With B2GP-PLYP-D3(BJ)//ωB97X-D3(BJ), we obtain for gaseous SbF5 (name: antimony pentafluoride) (remark: not checked against measurements) a VIE of 15.36 eV, an IP_ad of 13.85 eV, a vertical electron affinity EA_v of 1.59 eV, an adiabatic electron affinity of 3.17 eV and a VDE (anion) of 4.59 eV. Calculations on the reaction AlH2(CH3CH(CH3)O)* → AlH2* + CH3CH(CH3)O* on Al-terminated γ-TiAl(110) with rev-vdW-DF2 yield a stretched Al-O bond length in the TS geometry (bond breaking) of 2.24 Å, an absolute value of the transition-state imaginary frequency, frozen slab of 38 cm-1, a net QTAIM charge on the adsorbate in the transition state of -1.44 e and a zero-point energy correction to the forward activation energy of -0.04 eV. Calculations on the elementary step CH2CHCH2* → CH2CHCH* + H* at the Al/Ni-terminated (110) surface of NiAl with RPBE//rev-vdW-DF2 yield a transition-state energy relative to the adsorbed reactant of 1.09 eV. With r²SCAN-D4//ωB97X-D3(BJ), we obtain for gaseous ZnH(SiMe3) (name: hydrido(trimethylsilyl)zinc) (remark: not checked against measurements; the ion is at best metastable) an adiabatic electron affinity of -0.01 eV and a VDE (anion) of 0.50 eV. Calculations on an inhibitor layer of octylphosphonic acid (bound by OctPO3H2 + OH* → PC8H18O3* + H2O) on amorphous SiO2 with 4.1 OH per nm² (1.45 nm² cell, 0.7 molecules per nm²) with r²SCAN+rVV10 (remark: one patch of a glass that a learned potential made; the slab has a lower form) yield a fractional surface coverage by the molecules' van der Waals spheres of 0.42, a largest opening diameter of 6.7 Å and an average height of each molecule's highest atom above the surface of 3.4 Å. With optB88-vdW//r²SCAN+rVV10, we obtain for the reaction [C5H7O2]* + MoF6 → F* + [C5H7O2]MoF5* at a full inhibitor layer of acetylacetone (enol) (bound by Hacac → C5H7O2* + ½ H2; 3.4 per nm²) on clean TiN(100) surface (simulation cell cross-section 1.78 nm²) (remark: not checked against measurements; from a constrained structure, not a true saddle; its electronic state is in doubt; the adsorbed precursor is ionized, so this holds only at about one per cell) an activation energy from the adsorbed state of 3.12 eV. Calculations on an O atom (bonded to 1 In and 3 Zn; 3.41 Å from the defect) at an O vacancy (charge 0; the missing O was bonded to 4 Zn; nearest metals Zn at 1.7 Å, Zn at 1.9 Å, Zn at 1.9 Å, Zn at 3.0 Å and In at 3.4 Å) in a-In–Ga–Zn–O with cation ratio In:Ga:Zn = 1:1:4 with HSE06 on r²SCAN geometries (remark: such values missed their lab check; a learned potential made the glass; the sign means little, as η is near 1) yield a ¹⁷O quadrupole coupling C_Q (eQV_zz/h) of -3.05 MHz. With TASK on r²SCAN geometries, we obtain for β-Ga2O3 (C2/m) with Si on 1.67% of the Ga sites (6.3×10²⁰ cm⁻³) (periodic array of neutral dopants, site beside 4 O, at the undoped r2SCAN lattice, no spin-orbit coupling) (remark: not checked against measurements) a band velocity at the Fermi surface normalized to the undoped band's (corrected for the dopant array's band folding) of 1, a spectral weight retained by the unfolded band at EF of 99 %, a Si band character at EF of 0.3 % and a wavefunction weight of the undoped band on the replaced atom at kF of 0.9 %. Calculations on the elementary step AlCl3* → AlCl2* + Cl* at the Al/Rh-terminated (110) surface of RhAl with r²SCAN+rVV10//rev-vdW-DF2 (remark: this method puts whole depositions too far uphill) yield a reaction energy relative to isolated adsorbed species, without coadsorbate interactions of -0.18 eV. With RPBE//rev-vdW-DF2, we obtain for N atom transfer from adsorbed CCN to the Si-terminated TaSi2(10-12) surface, leaving C2* (remark: not checked against measurements; the surface itself rearranges) a reaction energy relative to isolated adsorbed species, without coadsorbate interactions of -0.27 eV. With DFT-PBEsol, we obtain for the Si vacancy on Si-terminated fluorite NiSi2(111) (most stable bulk-truncated termination) (remark: the same calculation in r2SCAN missed its lab check on pure metals' adatoms; which defect holds an off-stoichiometry is unsure; this ideal face wouldn't be stable in equilibrium) an E_f + Em, stoichiometric, 300 °C of 1.81 eV. Calculations on HCl-treated TiO2 anatase (101) (bare before treatment, 3.4 HCl/nm² adsorbed) (1.16 nm^2 surface supercell) with r²SCAN+rVV10 yield a mean net atomic charge (Bader) before modification, surface O that gains 1 added H neighbors of -1.04 e, a post-modification mean Bader charge of surface O bound to 1 added H of -1.23 e, a mean d(O–Ti) of intact back bonds, pre-modification, surface O receiving 1 added H of 1.829 Å and a dbb(O–Ti), mean over intact back bonds, after modification, surface O bonded to 1 added H of 1.987 Å. With DFT (r2SCAN), we obtain for B_i in sinoite (disilicon dinitride oxide) a Bader charge on B for defect charge state q = -3 of -1.18 e. Calculations on the wet-etch step in which aqueous OH⁻ breaks the Ga-P bond of the GaP cluster model Ga(OH)2(H2O)-PH2 (1 M etchant, +4 explicit H2O, hydrolytic cleavage) with B3LYP-D4/C-PCM (remark: this method missed its lab check; the vibrations don't confirm a saddle; the metal has fewer neighbors than in many solids, so may react far more easily than its film; the metal may hold too few waters; ωB97M-V's barriers on metals are below measured ones) yield a rise in G at 25 °C evaluated between the same two points as the ωB97M-V barrier of 102.5 kJ/mol. Calculations on wurtzite Al0.75Sc0.25N doped with 16.7% La on the cation sites (stress-free, single Al28Sc12La8N48 special quasirandom structure, lowest-barrier path found without constraints for polarization reversal in 48 formula units) with DFT (r2SCAN) (remark: not checked against measurements; the path passes a structure below both polar states) yield a polarization switching barrier of 18.3 meV per formula unit. With ωB97M-V//PBE0-D3(BJ), we obtain for the gas-phase reaction Ti(OMe)4(NHMe2) → Ti(OMe)4 + HNMe2 (remark: not checked against measurements) a bond dissociation enthalpy (BDE) at 298 K of 61.8 kJ/mol, a free energy change ΔG for the reaction at 298 K, 1 bar of 8 kJ/mol, a free energy change ΔG for the reaction at 500 K, 1 bar of -27 kJ/mol and a free energy change ΔG for the reaction at 700 K, 1 bar of -61 kJ/mol. Calculations on an O atom (bonded to 1 In and 3 Zn; 2.82 Å from the defect) at interstitial H (charge -1; as H on metal; nearest metals In at 2.1 Å, In at 2.2 Å, In at 2.2 Å, In at 2.9 Å and Zn at 2.9 Å) in a-In–Ga–Zn–O with cation ratio In:Ga:Zn = 5:1:6 with DFT (r2SCAN) (remark: such values missed their lab check; a learned potential made the glass; usually not the lowest form at this charge) yield a ¹⁷O quadrupole coupling C_Q (eQV_zz/h) of -3.19 MHz and an asymmetry parameter η of the electric field gradient tensor of 0.57. With PBE0-D3(BJ)/SMD//B3LYP-D4, we obtain for the aqueous cleavage of the Si-O bond of SiH(OSiH3)2-OSiH3 (a cluster model of hydrogen silsesquioxane) by acid hydrolysis with H3O⁺ (microsolvated by 3 extra waters, 1 mol/L etchant, associative route) (remark: this method missed its lab check; probably too high, as the hydronium must stay beside the bond) a Gibbs free energy barrier at 25 °C (largest rise from the reactants or any preceding minimum) of 89.0 kJ/mol and a log₁₀(k_TST/s⁻¹) per bond (25 °C, [etchant] = 1 M) of -2.8. With HSE06 (relaxed in HSE06), we obtain for nitrogen substituting for oxygen in amorphous indium gallium zinc oxide (In:Ga:Zn = 4:2:3) (O site originally coordinated by Ga (1.85 Å) and two In (2.09 and 2.14 Å)) (remark: a learned potential made the glass; not checked against measurements, and a related check on crystals missed; the RPA puts such levels lower in energy; one site in one model; includes a lasting rearrangement of the glass) a charge-state transition level (-/+) under the CBM of 0.79 eV. Calculations on gas-phase ligand exchange between B(CH3)3 and SiH2Cl2 to form BCl(CH3)2 and SiH2ClCH3 with r²SCAN-D4//ωB97X-D3(BJ) (remark: not checked against measurements) yield a H(TS) − H(separated reactants) at 298 K on the singlet (S = 0) surface of 158.3 kJ/mol. Calculations on vacancy-mediated Si diffusion in NbN (niobium nitride) [P-6m2] (occupying the N lattice site, associated with a missing N atom) with PBEsol on r²SCAN geometries (remark: not checked against measurements) yield a vacancy–solute binding energy, positive for attraction of 0.33 eV. With HSE06-D3//r²SCAN+rVV10, we obtain for SiH2Cl2 adsorbed on amorphous Si3N4 with 4.3 NH2 and 4.3 NH per nm² (undissociated, 0.86 molecules/nm²) (remark: not checked against measurements; one small patch, and a learned potential made the glass; the surface is metastable, as it has a lower form) an E_slab+ads − E_slab − E_ads,free of -1.11 eV. Calculations on Ir interstitial in a-Ta50N32O18 (initially placed in the largest voids and relaxed, averaged over sites) with DFT (r2SCAN) (remark: a learned potential made the glass) yield a net atomic charge of Ir at its resting site from Bader analysis of -1.11 e, a Bader volume of Ir at rest of 23.2 Å^3, an Ir magnetic moment at the energy minimum of 0.0 μB and a distance from Ir to its nearest neighbor at rest of 2.29 Å. Calculations on gaseous CrCl4 (name: chromium tetrachloride) with ωB97M-V//ωB97X-D3(BJ) yield a multiplicity of the most stable spin state of 3.